According to ωB97M-V/SMD//B3LYP-D4 with no outer waters, aqueous [Ga(C5HF6O2)(H2O)4]²⁺ (octahedral, singlet, ligand bound by 2 carbonyl O; ligand, in any protonation state: hexafluoroacetylacetonate) has a lowest Wiberg bond order from Ga to the ligand's carbonyl O of 0.43, a highest Wiberg bond order from Ga to the ligand's carbonyl O of 0.44, a minimum gallium–water Wiberg bond index of 0.39 and a largest Ga–water Wiberg bond order of 0.40.